Computed values

formula	theory	remark	maximum zone-center phonon frequency (no LO-TO splitting) [cm⁻¹]
monoclinic strontium aluminate	r2SCAN+D3(BJ)	without LO-TO splitting	907